crystal; space group; system; functional; remark; result
ScAl7N8; Cm; interstitial Cr, an ordered alloy; DD-RSH-CAM; "a lower state may be missing; this method missed its lab check"; "highest thermodynamically stable charge state 3 e; q_min (lowest stable charge state) -1 e"
Si; Fd-3m; recoiling Si atom, bonded to 4 Si, 144-atom cell at 0 K, kicked about 3° off [-1-1-1], 69° from pointing at a bonded neighbour, on a line that passes 2.0 Å from the Si atom 4.0 Å ahead, one trajectory after a recoil of 10.9 eV; RPBE on r2SCAN geometries; not checked against measurements; excess potential energy ΔE_pot over the pristine lattice at the trajectory's highest-energy snapshot 8.64 eV
free pair of neutral tin and bismuth atoms; -; lowest electronic state found, classical scattering by the repulsive part of the potential, by centre-of-mass energy; scalar-relativistic r2SCAN; not checked against measurements; "diffusion cross section at 100 eV 5.99 Å²; diffusion cross section at 300 eV 3.98 Å²; diffusion cross section at 1000 eV 2.33 Å²; diffusion cross section at 3000 eV 1.30 Å²"
clean (010) facet of β-Ga2O3; -; reaction GaCl3(TMEDA)* + 3 H* (on O) → Ga vacancy holding 3 H + GaCl3(TMEDA)(g) (TMEDA = tetramethylethylenediamine) at a top Ga atom (originally bonded to 3 O), 1.37 nm² cell; r2SCAN+rVV10; "not checked against measurements; a state may be metastable; the surface is metastable, as it has a lower form"; etch product desorption energy 3.02 eV
HfZrO4; Pc, monoclinic; vacancy-carbon pair (V(O)–C(O)), polar orthorhombic phase, Hf and Zr in alternate (001) planes, charge -2, on the O site with 2 Hf at 2.13 to 2.25 Å and 2 Zr at 2.13 to 2.26 Å and the O site with 2 Hf at 2.12 to 2.24 Å and 2 Zr at 2.15 to 2.26 Å, atom: Zr with 1 C at 2.10 Å and 5 O at 2.12 to 2.27 Å, 2.1 Å from the defect; HSE06 ΔSCF on r2SCAN geometries; such values missed their lab check, which had only other elements; Zr 3d XPS chemical shift relative to the defect-free host -2.35 eV
polar orthorhombic HfO2; Pca2_1, orthorhombic; oxygen vacancy (V(O)), on the O site with 4 Hf neighbours at a mean 2.18 Å, net spin 0 μB at charge +2 and 1 μB at charge +1, in a metastable form at charge +1; HISS; such values missed their lab check; "ΔE_rel at q = +2, initial geometry q = +1 1.50 eV; Huang–Rhys factor for lattice relaxation after the charge-state change +1 → +2, evaluated in charge state +2 67; ħΩ (charge +2, +2/+1 configuration coordinate) 19 meV; ΔE_rel at q = +1, initial geometry q = +2 1.59 eV; Huang–Rhys factor for lattice relaxation after the charge-state change +2 → +1, evaluated in charge state +1 63; ħΩ (charge +1, +2/+1 configuration coordinate) 22 meV"
the gas-phase dissociative ionization e⁻ + CHClI → CHCl + I⁺ + 2 e⁻; -; -; r2SCAN-D4//ωB97X-D3(BJ); "not checked against measurements; a ground state's spin is unsure"; 0 K thermochemical threshold energy 12.90 eV
4H-SiC; -; interstitial tantalum (Ta(i)), 4H polytype, charge +3; r2SCAN; -; "Bader charge of one C atom 2.6 Å from the defect center -2.66 e; Bader charge of one Si atom 2.7 Å from the defect center 2.72 e; average net Bader charge of 2 silicon atoms at a distance of 3.6 Å from the defect centre 2.73 e; Bader charge of one C atom 3.6 Å from the defect center -2.73 e"
NH adsorbate on Rh(111); -; -; rev-vdW-DF2; -; "net Bader charge of the adsorbate -0.49 e; ΔΦ upon adsorption (1 adsorbate per 1.01 nm²) -0.33 eV; upper end of the adsorbate's harmonic vibrational spectrum 3350 cm^-1"
the gas-phase dissociative ionization e⁻ + TiCl2I → TiClI + Cl⁺ + 2 e⁻; -; -; B2GP-PLYP-D3(BJ)//ωB97X-D3(BJ); not checked against measurements; 0 K thermochemical threshold energy 17.32 eV
oxygen vacancy near the a-Al2O3/a-InGa3Zn2O8 interface; -; 0.7 Å into the amorphous Al2O3 from interface 1, at a site bonded to 3 Al, Fermi level at the VBM of amorphous InGa3Zn2O8, against O2 molecules; r2SCAN; "one site in one model; a lower structure may be missing; not checked against measurements"; E_f (q = +2) 0.60 eV
an O vacancy near the interface of Hf0.5Zr0.5O2/SiO2 on Si(001); -; 0.4 Å into the amorphous SiO2 from interface 3, the second interface of SiO2 with Hf0.5Zr0.5O2, at a site bonded to 1 Hf + 1 Si + 1 Zr; TASK; "one site in one model; a metastable level in HSE06; not converged with the cell's size; the same calculation in HSE06 missed its lab check"; thermodynamic transition level ε(+2/+1) relative to the Si valence band maximum 0.58 eV
RhAl; Pm-3m, cubic; freestanding 0.74 nm (100) film, 5 atomic layers, both faces Al-terminated, 300 K, current along [010]; PBEsol on rescaled r2SCAN geometries; "not checked against measurements; functionals differ widely on its moments"; "ballistic electrical conductance per unit width with a rigid -0.2 eV shift of the Fermi level 5.54 G₀/nm; ballistic electrical conductance per unit width with a rigid -0.1 eV shift of the Fermi level 7.04 G₀/nm; ballistic electrical conductance per unit width with a rigid +0.1 eV shift of the Fermi level 9.21 G₀/nm; ballistic electrical conductance per unit width with a rigid +0.2 eV shift of the Fermi level 11.3 G₀/nm"
aqueous oxidation of the Si-H bond of Si(OSiH3)(SiH3)(OH)-H (a cluster model of silicon with oxygen) by H2O2; -; 3 further explicit waters, etchant at 1 mol/L, an alternative to the lowest path found, multistep oxidation; PBE0-D3(BJ)/SMD//B3LYP-D4; this method missed its lab check; ΔG‡ at 25 °C (maximum rise in G from the reactants or any prior minimum) 105.3 kJ mol⁻¹
splitting of SiF2CH3* into CH3* and SiF2* on the CoSi2(111) surface with silicon as the outermost layer; -; -; harmonic transition-state theory on optB88-vdW//rev-vdW-DF2; the same calculation in rev-vdW-DF2 missed its lab check on barriers; "log10 of the forward rate coefficient in s⁻¹ at 200 °C 3.3; log10 of the forward rate coefficient in s⁻¹ at 300 °C 4.8; log10 of the forward rate coefficient in s⁻¹ at 400 °C 5.8; lg(k_rev/s⁻¹) at 300 °C, site-normalised, unit coverages 7.2"
dissociation of adsorbed SiI2N(C(CH3)(NCH(CH3)2))(CH(CH3)2) into adsorbed iPr-amd and adsorbed SiI2 on Ni/Si-terminated NiSi(111); -; iPr-amd: N,N'-diisopropylacetamidinate; rev-vdW-DF2; "not checked against measurements; the surface itself rearranges; a bond is so stretched that an adsorbate may be little more than its pieces"; ΔE_rxn (species adsorbed separately) -0.68 eV
gas-phase oxidative addition RhCp + NH3 → RhH(NH2)Cp; -; -; PW6B95-D3(BJ)//ωB97X-D3(BJ); the same calculation in ωB97M-V missed its lab check on activation energies; activation enthalpy at 298 K relative to the separated reactants on the singlet surface 26.6 kJ mol⁻¹
amorphous Al2O3 with 7.2 OH per nm²; -; "bis(cyclopentadienyl)dihydridomolybdenum adsorbed on a full inhibitor layer of bis(dimethylamino)dimethylsilane (bound by SiMe2(NMe2)2 + H* → SiC4H12N* + C2H7N; 1.8 per nm²), 1.11 nm² cell"; HSE06-D3(BJ)//r2SCAN+rVV10; "not checked against measurements; one patch of a glass that a learned potential made; the slab has a lower form"; molecular adsorption energy, E(surface + molecule) − E(surface) − E(molecule) -0.64 eV
zinc-blende SiGe; F-43m; interstitial Si, an ordered alloy, charge -1, spin 1/2, about C1 symmetry; r2SCAN on HSE06 geometries; "the state is in doubt; probably depends on the cell's size"; "total germanium spin population 0.45 electrons; total silicon spin population 0.55 electrons"
gaseous BCl3(PMe3)⁻; -; doublet, in loosely held pieces, anion of: trichloro(trimethylphosphine)boron; ωB97X-D3(BJ); the ion is at best metastable; "shortest B–Cl distance 1.842 Å; B-P internuclear distance 4.985 Å"
SnEt4 adsorbed on bare Cu(111); -; coverage 0.67 per nm², intact; r2SCAN+rVV10; -; "slab deformation energy 0.00 eV; adsorbate deformation energy 0.03 eV; interaction energy of the deformed adsorbate and surface -0.99 eV; non-local dispersion part of the adsorption energy -0.65 eV"
cyclo[CH2CH2CHCHCH] adsorbed on Mo/N-terminated β-Mo2N(001); -; -; rev-vdW-DF2; -; "net Bader charge of the adsorbate -0.83 e; ΔΦ upon adsorption (1 adsorbate per 1.08 nm²) -0.54 eV; upper end of the adsorbate's harmonic vibrational spectrum 3041 cm^-1"
hexagonal ZnO (P63mc) in which Ti substitutes for 2.08% of the Zn (dopant concentration 8.8×10²⁰ cm⁻³); -; periodic array of neutral dopants, at the undoped r2SCAN lattice; r2SCAN; not checked against measurements; spin-orbit correction to the Fermi energy measured from the conduction band minimum of the undoped host with rigid bands at the same electron density 0.000 eV
rock salt-type AlN:In (8.33% of cations); -; stress-free, one quasi-random Al44In4N48 cell; r2SCAN; the same calculation in r2SCAN+rVV10 missed its lab check; total energy relative to the wurtzite structure 449.2 meV per formula unit